Formula, Method, Carbon-hydrogen distance in the activated complex (bond being broken) [angstrom], Magnitude of the imaginary frequency at the transition state in the rigid-slab approximation [cm-1], Transition-state net Bader charge of the adsorbate [e], "ZPE correction to Ea,fwd [eV]"
bond scission in cyclo[C(CH(CH3)2)CH2CH2C(CH3)CHCH]* that forms cyclo[C(CH(CH3)2)CHCH2C(CH3)CHCH]* and an adatom of H on Ru(0001), rev-vdW-DF2, 1.48, 903, -0.36, -0.10